DFT results

Task: estimate the DFT (r2SCAN) result for SrPbTi2O6 in P4/mmm (uniaxial strain ∥ [001]: -3%, transverse dimensions constant) (remark: doubtful).
Answer: mean electron mass 0.68 electron masses

Q: What does mBJ give for NaLiY2S4 in Cm?
A: The mean electron mass is 0.61 electron masses.

Q: What does DFT (PBE) give for LaIn2N3 in P-3m1 (remark: doubtful: the gap is so narrow that the bands may be inverted)?
A: The mean electron mass is 0.12 electron masses.

Task: estimate the r2SCAN+SOC result for Zr3HfO8 in P4/mmm.
Answer: mean electron mass 0.91 electron masses

Task: estimate the DFT (r2SCAN) result for HgZn2Te3 in P6_3mc.
Answer: mean electron mass 0.07 electron masses

Task: estimate the PBE+D3(BJ) result for Al2SeS in P3m1 (+1.5% biaxial strain in the (0001) plane).
Answer: mean electron mass 0.50 electron masses

Q: What does DFT (PBEsol) give for SrHfO3 in P63/mmc?
A: The mean electron mass is 0.57 electron masses.

Q: What does DFT (PBE) give for Mg2CdZnO4 in Cm?
A: The mean electron mass is 0.24 electron masses.

Q: What does DFT (PBEsol) give for ScAlIn2O6 in R3 ((10-10) biaxial strain, ε = +2.4%)?
A: The mean electron mass is 0.31 electron masses.

Q: What does GFN1-xTB (tight binding) give for GeSi5N8 in Pm?
A: The mean electron mass is 0.89 electron masses.

Task: estimate the DFT (LDA) result for WSeTe in P-6m2 (remark: doubtful).
Answer: mean electron mass 0.45 electron masses

Q: What does DFT (PBE) give for Cs3LuI3Br3 in R3m (under 1 GPa)?
A: The mean electron mass is 0.54 electron masses.

Task: estimate the DFT (PBEsol) result for CdZnGeO4 in Imma.
Answer: mean electron mass 0.19 electron masses

Q: What does DFT (r2SCAN) give for LiO4I in I4_1/a?
A: The mean electron mass is 0.52 electron masses.

Q: What does DFT (LDA) give for WMoO4 in Cm (under 1 GPa) (remark: doubtful)?
A: The mean electron mass is 0.64 electron masses.

Task: estimate the r2SCAN+D3(BJ) result for Hf2ZrTiO8 in C222 ((001) biaxial strain, ε = +3.6%) (remark: doubtful).
Answer: mean electron mass 1.07 electron masses